{"compound": "HfTi2N3", "space_group": "P-3m1", "method": "PBEsol", "heat of formation [eV atom⁻¹]": -1.94}
{"compound": "Ta2O5", "space_group": "Pmmn", "method": "RPBE", "remark": "doubtful: it includes the strain energy of another functional's geometry", "heat of formation [eV atom⁻¹]": -2.68, "experimental value": "Ta2O5 (phase not stated): formation enthalpy = -2090 kJ/mol (298 K)"}
{"compound": "Ag6Al5InO12", "space_group": "P-31m", "method": "MACE-MPA-0 (machine-learned potential)", "heat of formation [eV atom⁻¹]": -1.92}
{"compound": "ordered In0.5Ga0.5Te", "system": "two-dimensional (2D) nanosheet", "method": "r2SCAN", "heat of formation [eV atom⁻¹]": -0.44}
{"compound": "FeCoPtNi", "space_group": "P4mm", "method": "LDA", "remark": "doubtful", "heat of formation [eV atom⁻¹]": 0.00}
{"compound": "ordered Hf0.5Ti0.5Si2", "space_group": "Amm2", "method": "LDA", "remark": "doubtful: it includes the strain energy of another functional's geometry", "heat of formation [eV atom⁻¹]": -0.66}
{"compound": "alpha-zirconium monosilicide", "space_group": "Pnma", "method": "PET-MAD-S 1.6 (machine-learned potential)", "heat of formation [eV atom⁻¹]": -1.00, "experimental value": "formation enthalpy = -35.3 kcal/mol (B27, 298 K)"}
{"compound": "CuSn4", "space_group": "Ccce", "method": "PBEsol", "heat of formation [eV atom⁻¹]": -0.03}
{"compound": "thortveitite (scandium disilicate)", "space_group": "C2/m", "method": "LDA", "heat of formation [eV atom⁻¹]": -3.57}
{"compound": "ordered InSb0.75As0.25", "space_group": "P-43m", "method": "PBE+D3(BJ)", "heat of formation [eV atom⁻¹]": -0.08}
{"compound": "BaPSe3", "space_group": "P21/c", "method": "MACE-MPA-0 (machine-learned potential)", "heat of formation [eV atom⁻¹]": -1.03}
{"compound": "ordered Sr2ScTa0.5Nb0.5O6", "space_group": "I4/mmm", "method": "PBE", "remark": "doubtful: it includes the strain energy of another functional's geometry", "heat of formation [eV atom⁻¹]": -3.11}
{"compound": "ordered Ge0.25Si0.75", "space_group": "Imm2", "method": "rev-vdW-DF2", "heat of formation [eV atom⁻¹]": 0.03}
{"compound": "TiNiGe", "space_group": "Pnma", "method": "LDA", "remark": "doubtful: it includes the strain energy of another functional's geometry", "heat of formation [eV atom⁻¹]": -0.76}
{"compound": "W4Re", "space_group": "R-3m", "method": "LDA", "remark": "doubtful: it includes the strain energy of another functional's geometry", "heat of formation [eV atom⁻¹]": 0.04}
{"compound": "Sb2Se2Te", "space_group": "R3m", "method": "PBE+D3(BJ)", "heat of formation [eV atom⁻¹]": -0.23}